Simulation summary

With DFT-r2SCAN, we obtain for rhombohedral Sr$_2$Ca$_2$Zn$_3$ in #166 a field gradient Vzz (Sr) of -1.56 ×10²¹ V/m², a field gradient's asymmetry (Sr) of 0.00, a quadrupole coupling size (Sr) of 11.5 MHz, a highest NQR line (Sr) of 1.91 MHz, a field gradient Vzz (Ca) of 1.63 ×10²¹ V/m² and a field gradient's asymmetry (Ca) of 0.00.

Calculations on Y3RhPt2In2Ge in Amm2 with DFT-r2SCAN yield a mean Bader charge (Y) of 1.74 e, a mean Bader charge (Rh) of -1.14 e, a mean Bader charge (Pt) of -1.83 e, a mean Bader charge (In) of -0.04 e and a mean Bader charge (Ge) of -0.32 e.

Calculations on CrCo2Ir in Ama2 with DFT-r2SCAN yield a magnetisation of 0.24 T and a spin polarisation at Fermi level of -40 %.

With DFT-r2SCAN, we obtain for tetragonal LaCoRhAs$_2$ in #129 a colour CIELAB (L*) of 73, a colour CIELAB (a*) of 5, a colour CIELAB (b*) of 4 and a colour CIELAB (C*) of 6.

With r2SCAN+rVV10, we obtain for monoclinic In$_4$I$_4$Br in #12 a nearest neighbours (In–I) of 3.17 Å and a nearest neighbours (In–Br) of 3.20 Å.

With r2SCAN+rVV10, we obtain for triclinic C$_{12}$H$_{32}$Br$_2$CuO$_{10}$ in #2 a magnetisation of 0.023 T.

With DFT-r2SCAN, we obtain for hexagonal Ni$_2$TaSn in #194 a permittivity at 633 nm (ε1) of 17 and a permittivity at 633 nm (ε2) of 17.

With DFT-r2SCAN, we obtain for cubic SrPd$_3$B in #221 a formation energy of -0.46 eV/atom.